Simulation summary

HSE06 gives tetragonal MgHfN<sub>2</sub> (I4<sub>1</sub>/amd) a calculated direct band gap of 1.78 eV and a calculated SOC-corrected band gap of 1.72 eV.